First-principles data

Ni$_3$Sn [I4/mmm] by PET-OMat-S (machine-learned potential) → E$_f$ -0.2 eV atom⁻¹; vs observed: Ni3Sn (LT, P63/mmc): formation enthalpy -99.6 kJ/mol (298 K, nominal composition Ni0.74Sn0.26, tin solution calorimetry)